Simulation summary

- Mn at the Σ7 (321)[-111] symmetric tilt grain boundary in bcc Mo, 1.08 solute atoms per nm²: DFT-r2SCAN (remark: this method missed its lab check) segregation energy at the most favorable segregation site, referenced to the lowest-energy bulk Mo site (negative means segregation is favorable) -0.54 eV
- reaction Si2H6* → 2 SiH3* on Si-terminated tetragonal MoSi2(112) precovered with 1.8 C6H6 per nm², cell cross-section 1.65 nm^2: rev-vdW-DF2 (remark: this method missed its lab check on clean surfaces' barriers) transition-state energy relative to the adsorbed reactant 0.98 eV, apparent activation energy relative to the gas-phase reactant 0.47 eV